formula  case  functional  remark  result
amorphous Si₃N₄ surface with 4.3 NH₂ nm⁻² and 4.3 NH nm⁻²  reaction [C6H5S]* + Mo(CO)6 → [C6H5S]Mo(CO)5* + CO at a full inhibitor layer of benzenethiol (bound by PhSH + NH2* → C6H5S* + NH3; 3.4 per nm²), less one molecule per cell,, 1.16 nm² cell, gas at 10 Pa  transition-state theory on r2SCAN+rVV10  not checked against measurements; from a constrained structure, not a true saddle; its edge-sharing tetrahedra may be unusually reactive; one patch of a glass that a learned potential made; the slab has a lower form; with estimated vibrations  log10 of the site-normalized net reaction rate in s⁻¹ at 150 °C, with competing channels neglected -22.1; log10 of the site-normalized net reaction rate in s⁻¹ at 250 °C, with competing channels neglected -18.0; log10 of the site-normalized net reaction rate in s⁻¹ at 350 °C, with competing channels neglected -15.2
methylated amorphous SiO₂ as a model for SiOCH, with 2.8 Si–CH₃ nm⁻² and 1.4 OH nm⁻²  reaction [C4H11O3Si]* + Ru(tmm)(CO)3 → [C4H11O3Si]Ru(tmm)(CO)2* + CO (Ru(tmm)(CO)3 = tricarbonyl(trimethylenemethane)ruthenium) at a full inhibitor layer of butyltrihydroxysilane (bound by Si(nBu)(OH)3 → SiC4H11O3* + H*; 2.8 per nm²), less one molecule per cell,, 1.45 nm² cell, gas at 10 Pa  transition-state theory on HSE06-D3(BJ)//r2SCAN+rVV10  not checked against measurements; an unconfirmed saddle; one patch of a glass that a learned potential made; the slab may have a lower form; with estimated vibrations  log10 of the site-normalized net reaction rate in s⁻¹ at 150 °C, with competing channels neglected -16.2; log10 of the site-normalized net reaction rate in s⁻¹ at 250 °C, with competing channels neglected -13.2; log10 of the site-normalized net reaction rate in s⁻¹ at 350 °C, with competing channels neglected -11.1
hydroxylated monoclinic ZrO2(-111), with 4.5 bridging OH per nm²  reaction C3H9Si* + H2O → C3H10OSi + H* at a full inhibitor layer of (dimethylamino)trimethylsilane (bound by SiMe3(NMe2) + H* → SiC3H9* + C2H7N; 3.0 per nm²), 1.33 nm² cell, gas at 10 Pa  transition-state theory on HSE06-D3(BJ)//r2SCAN+rVV10  r2SCAN+rVV10 missed its lab check on layers' densities and losses; a lower path may exist; with estimated vibrations  log10 of the site-normalized net reaction rate in s⁻¹ at 150 °C, with competing channels neglected -7.3; log10 of the site-normalized net reaction rate in s⁻¹ at 250 °C, with competing channels neglected -5.9; log10 of the site-normalized net reaction rate in s⁻¹ at 350 °C, with competing channels neglected -5.0; log10 of the site-normalized net reaction rate in s⁻¹ at 450 °C, with competing channels neglected -4.3
clean C54-TiSi₂(001) surface  reaction Ru(dmbd)(CO)3 → Ru(dmbd)(CO)2* + CO* (Ru(dmbd)(CO)3 = tricarbonyl(2,3-dimethylbutadiene)ruthenium), 1.57 nm² cell, gas at 10 Pa  transition-state theory on r2SCAN+rVV10  this method missed its lab check on sticking probabilities; other bonds change too; the product can fall back, so it assumes a further step that takes 1 s; the slab has a lower form  log10 of the site-normalized net reaction rate in s⁻¹ at 150 °C, with competing channels neglected 0.0; log10 of the site-normalized net reaction rate in s⁻¹ at 250 °C, with competing channels neglected -0.2; log10 of the site-normalized net reaction rate in s⁻¹ at 350 °C, with competing channels neglected -0.3; log10 of the site-normalized net reaction rate in s⁻¹ at 450 °C, with competing channels neglected -0.4
OH-terminated amorphous Ta₂O₅ (4.7 OH nm⁻²)  reaction O-[C3H9Si]* + MoCl5 → O-MoCl4* + [C3H9Si]Cl at a full inhibitor layer of (dimethylamino)trimethylsilane (bound by SiMe3(NMe2) + H* → SiC3H9* + C2H7N; 3.9 per nm²), 1.27 nm² cell, gas at 10 Pa  transition-state theory on r2SCAN+rVV10  not checked against measurements; a higher saddle may lie on the way; an unconfirmed saddle; one patch of a glass that a learned potential made; other bonds change too; the slab has a lower form; with estimated vibrations  log10 of the site-normalized net reaction rate in s⁻¹ at 250 °C, with competing channels neglected -23.4; log10 of the site-normalized net reaction rate in s⁻¹ at 400 °C, with competing channels neglected -18.2; log10 of the site-normalized net reaction rate in s⁻¹ at 550 °C, with competing channels neglected -14.8
OH-terminated amorphous HfO₂ (6.7 OH nm⁻²)  reaction O-H* + Hf(MeCp)2Me(OMe) → O-Hf(MeCp)2Me* + MeOH (Hf(MeCp)2Me(OMe) = methoxo(methyl)bis(methylcyclopentadienyl)hafnium) at a full inhibitor layer of trimethoxy(propyl)silane (bound by Si(nPr)(OMe)3 + H* → SiC5H13O2* + CH4O; 2.5 per nm²), less one molecule per cell,, 1.19 nm² cell, gas at 10 Pa  transition-state theory on HSE06-D3(BJ)//r2SCAN+rVV10  not checked against measurements; from a constrained structure, not a true saddle; one patch of a glass that a learned potential made; the products lie above the transition state; the separated products may be too high; with estimated vibrations  log10 of the site-normalized net reaction rate in s⁻¹ at 150 °C, with competing channels neglected -11.9; log10 of the site-normalized net reaction rate in s⁻¹ at 250 °C, with competing channels neglected -10.4; log10 of the site-normalized net reaction rate in s⁻¹ at 350 °C, with competing channels neglected -9.3
OH-terminated amorphous Al₂O₃ (7.2 OH nm⁻²)  reaction AlMe3 → AlMe2* + Me* (AlMe3 = trimethylaluminium) at a full inhibitor layer of aniline (bound by aniline + OH* → C6H6N* + H2O; 4.5 per nm²), less one molecule per cell,, 1.11 nm² cell, gas at 10 Pa  transition-state theory on ωB97M-V//r2SCAN+rVV10  not checked against measurements; one patch of a glass that a learned potential made; the product can fall back, so it assumes a further step that takes 1 s; the slab has a lower form; with estimated vibrations  log10 of the site-normalized net reaction rate in s⁻¹ at 150 °C, with competing channels neglected 0.3; log10 of the site-normalized net reaction rate in s⁻¹ at 250 °C, with competing channels neglected -2.3; log10 of the site-normalized net reaction rate in s⁻¹ at 350 °C, with competing channels neglected -4.4
clean W(110)  reaction AlEt3 → AlEt2* + Et* (AlEt3 = triethylaluminium) at a full inhibitor layer of aniline (bound by aniline → C6H6N* + ½ H2; 2.0 per nm²), less one molecule per cell,, 1.48 nm² cell, gas at 10 Pa  transition-state theory on optB88-vdW//r2SCAN+rVV10  not checked against measurements; an unconfirmed saddle; with estimated vibrations  log10 of the site-normalized net reaction rate in s⁻¹ at 150 °C, with competing channels neglected 4.4; log10 of the site-normalized net reaction rate in s⁻¹ at 250 °C, with competing channels neglected 4.3; log10 of the site-normalized net reaction rate in s⁻¹ at 350 °C, with competing channels neglected 4.1
clean Cu(111)  reaction [CH3O3S]* + Ru(tmm)(CO)3 → [CH3O3S]Ru(tmm)(CO)2* + CO (Ru(tmm)(CO)3 = tricarbonyl(trimethylenemethane)ruthenium) at a full inhibitor layer of methanesulfonic acid (bound by MeSO3H → CH3SO3* + ½ H2; 5.4 per nm²), less one molecule per cell,, 1.48 nm² cell, gas at 10 Pa  transition-state theory on r2SCAN+rVV10  not checked against measurements; the reference layer relaxed to a lower form; with estimated vibrations  log10 of the site-normalized net reaction rate in s⁻¹ at 150 °C, with competing channels neglected -14.8; log10 of the site-normalized net reaction rate in s⁻¹ at 250 °C, with competing channels neglected -12.1; log10 of the site-normalized net reaction rate in s⁻¹ at 350 °C, with competing channels neglected -10.2
clean Ru(0001)  reaction Ru(EtCp)(dmpd) → C14H19Ru* + H* (by C-H scission; Ru(EtCp)(dmpd) = (2,4-dimethylpentadienyl)(ethylcyclopentadienyl)ruthenium) at a full inhibitor layer of butanal (bound by butanal → C4H7O* + ½ H2; 3.8 per nm²), 1.57 nm² cell, gas at 10 Pa  transition-state theory on r2SCAN+rVV10  not checked against measurements; assumes that the H is carried off; with estimated vibrations  log10 of the site-normalized net reaction rate in s⁻¹ at 150 °C, with competing channels neglected -6.8; log10 of the site-normalized net reaction rate in s⁻¹ at 250 °C, with competing channels neglected -5.7; log10 of the site-normalized net reaction rate in s⁻¹ at 350 °C, with competing channels neglected -4.9
bare Mo(110)  reaction MoCl5 → MoCl5* (between the inhibitors) at a full inhibitor layer of butanethiol (bound by BuSH → C4H9S* + ½ H2; 5.9 per nm²), 1.54 nm² cell, gas at 10 Pa  transition-state theory on rev-vdW-DF2//r2SCAN+rVV10  not checked against measurements; each molecule is taken to wait as the bound ion; from a constrained structure, not a true saddle; its electronic state is in doubt; the adsorbed precursor is ionized, so this holds only at about one per cell; the inhibitors move aside, over an unknown barrier; the top may be a constrained point on the way into the layer; with estimated vibrations  log10 of the site-normalized net reaction rate in s⁻¹ at 250 °C, with competing channels neglected -18.3; log10 of the site-normalized net reaction rate in s⁻¹ at 400 °C, with competing channels neglected -14.4; log10 of the site-normalized net reaction rate in s⁻¹ at 550 °C, with competing channels neglected -11.8
clean Co(0001)  reaction Zr(NMe2)4 → Zr(NMe2)3* + NMe2* (Zr(NMe2)4 = tetrakis(dimethylamido)zirconium), 0.84 nm² cell, gas at 10 Pa  transition-state theory on optB88-vdW//r2SCAN+rVV10  r2SCAN+rVV10 missed its lab check on sticking probabilities; crowded by its periodic images; the product can fall back, so it assumes a further step that takes 1 s  log10 of the site-normalized net reaction rate in s⁻¹ at 150 °C, with competing channels neglected -2.8; log10 of the site-normalized net reaction rate in s⁻¹ at 250 °C, with competing channels neglected -2.2; log10 of the site-normalized net reaction rate in s⁻¹ at 350 °C, with competing channels neglected -1.8; log10 of the site-normalized net reaction rate in s⁻¹ at 450 °C, with competing channels neglected -2.9
amorphous Si2N2O with 1.7 NH2, 3.4 OH and 3.4 NH per nm²  reaction O-H* + GeH4 → O-GeH3* + H2, 1.18 nm² cell, gas at 10 Pa  transition-state theory on r2SCAN+rVV10  this method missed its lab check on sticking probabilities; its edge-sharing tetrahedra may be unusually reactive; one patch of a glass that a learned potential made; the slab has a lower form  log10 of the site-normalized net reaction rate in s⁻¹ at 150 °C, with competing channels neglected -15.0; log10 of the site-normalized net reaction rate in s⁻¹ at 250 °C, with competing channels neglected -11.9; log10 of the site-normalized net reaction rate in s⁻¹ at 350 °C, with competing channels neglected -9.8; log10 of the site-normalized net reaction rate in s⁻¹ at 450 °C, with competing channels neglected -8.3
clean (100)-oriented TiN surface  reaction [C4H11O3Si]* + Ru(tmm)(CO)3 → [C4H11O3Si]Ru(tmm)(CO)2* + CO (Ru(tmm)(CO)3 = tricarbonyl(trimethylenemethane)ruthenium) at a full inhibitor layer of butyltrihydroxysilane (bound by Si(nBu)(OH)3 → SiC4H11O3* + ½ H2; 5.6 per nm²), less one molecule per cell,, 1.78 nm² cell, gas at 10 Pa  transition-state theory on rev-vdW-DF2//r2SCAN+rVV10  not checked against measurements; from a constrained structure, not a true saddle; the final products' energy is unknown; with estimated vibrations  log10 of the site-normalized net reaction rate in s⁻¹ at 150 °C, with competing channels neglected -47.9; log10 of the site-normalized net reaction rate in s⁻¹ at 250 °C, with competing channels neglected -39.2; log10 of the site-normalized net reaction rate in s⁻¹ at 350 °C, with competing channels neglected -33.3
Si(100)-(2×1), with one Cl on each dimer atom  reaction SiH4 → SiH3* + H* (opening one of the surface's Si-Si bonds), 1.18 nm² cell, gas at 10 Pa  transition-state theory on optB88-vdW//r2SCAN+rVV10  r2SCAN+rVV10 missed its lab check on sticking probabilities; the product can fall back, so it assumes a further step that takes 1 s; with estimated vibrations  log10 of the site-normalized net reaction rate in s⁻¹ at 150 °C, with competing channels neglected -23.9; log10 of the site-normalized net reaction rate in s⁻¹ at 250 °C, with competing channels neglected -19.0; log10 of the site-normalized net reaction rate in s⁻¹ at 350 °C, with competing channels neglected -16.8; log10 of the site-normalized net reaction rate in s⁻¹ at 450 °C, with competing channels neglected -16.1
OH-terminated amorphous TiO₂ (4.1 OH nm⁻²)  reaction C6H11O* + H2O → C6H12O + OH* at a full inhibitor layer of 3-hexyne (bound by hexyne + H* → C6H11*; 2.7 per nm²), 1.46 nm² cell, gas at 10 Pa  transition-state theory on HSE06-D3(BJ)//r2SCAN+rVV10  r2SCAN+rVV10 missed its lab check on layers' densities and losses; one patch of a glass that a learned potential made; the loss may only thin the layer  log10 of the site-normalized net reaction rate in s⁻¹ at 150 °C, with competing channels neglected -1.9; log10 of the site-normalized net reaction rate in s⁻¹ at 250 °C, with competing channels neglected -1.4; log10 of the site-normalized net reaction rate in s⁻¹ at 350 °C, with competing channels neglected -1.1; log10 of the site-normalized net reaction rate in s⁻¹ at 450 °C, with competing channels neglected -0.9